Simulation summary

Q: What does PBEsol give for GaPt$_3$Fe (C2/c)?
A: The density of states within about 0.2 eV of the Fermi level is 0.553 states/eV per atom, the spin polarisation near the Fermi level is -25.17 %, the shear modulus (Hill average) is 70.07 GPa, the Young's modulus (Hill average) is 190.4 GPa, the largest spin moment on one atom is 3.047 μB and the Poisson's ratio (Hill average) is 0.359.

Q: What does r2SCAN+SOC give for Al$_2$Ag$_4$La (100) (I4/mmm) (film 10.4 angstroms in thickness) (remark: doubtful)?
A: The density of states within about 0.2 eV of the Fermi level is 0.492 states/eV per atom.

Q: What does r²SCAN give for MoTa$_2$ (110) (I4/mmm) (film 9.1 angstroms in thickness)?
A: The density of states within about 0.2 eV of the Fermi level is 0.785 states/eV per atom.

Q: What does HSE06 give for Sn$_4$CoMn (100) (I422) (film 12.9 angstroms in thickness)?
A: The density of states within about 0.2 eV of the Fermi level is 0.373 states/eV per atom, the spin polarisation near the Fermi level is -21.59 % and the largest spin moment on one atom is 4.098 μB.